Computed values

4H-CSi, Sc-vacancy pair (ScSi–VSi), on the quasi-cubic site of Si and the quasi-cubic site of Si, net spin 2 μB at charge -1 and 3 μB at charge -2, in a metastable form at charge -2 by HSE06 (remark: the same atoms are lower as another defect; the spin is unsure; a lower electronic state was found; the pair isn't bound at some charges; such values missed their lab check) → reorganization energy in charge state -1, from the optimized geometry of charge state -2 0.57 eV, reorganization energy in charge state -2, from the optimized geometry of charge state -1 1.81 eV
α-Al₂O₃ [No. 167], Li at the Al position (LiAl), net spin 1 μB at charge -1 and 0 μB at charge -2 by DD-r2SCAN (remark: such values missed their lab check) → reorganization energy in charge state -1, from the optimized geometry of charge state -2 1.55 eV, Huang–Rhys factor for lattice relaxation after the charge-state change -2 → -1, evaluated in charge state -1 22, effective harmonic phonon energy of the q = -1 potential energy curve in the -1/-2 configuration coordinate diagram 62 meV, reorganization energy in charge state -2, from the optimized geometry of charge state -1 1.72 eV, Huang–Rhys factor for lattice relaxation after the charge-state change -1 → -2, evaluated in charge state -2 24, effective harmonic phonon energy of the q = -2 potential energy curve in the -1/-2 configuration coordinate diagram 66 meV
monoclinic HfO2 [P21/c], Ti on Hf's site next to interstitial H, net spin 0 μB at charge +1 and 1 μB at charge 0, in a metastable form at charge +1 by HISS (remark: such values missed their lab check) → reorganization energy in charge state +1, from the optimized geometry of charge state 0 1.11 eV, Huang–Rhys factor for lattice relaxation after the charge-state change 0 → +1, evaluated in charge state +1 20, effective harmonic phonon energy of the q = +1 potential energy curve in the +1/0 configuration coordinate diagram 51 meV, reorganization energy in charge state 0, from the optimized geometry of charge state +1 1.16 eV, Huang–Rhys factor for lattice relaxation after the charge-state change +1 → 0, evaluated in charge state 0 22, effective harmonic phonon energy of the q = 0 potential energy curve in the +1/0 configuration coordinate diagram 48 meV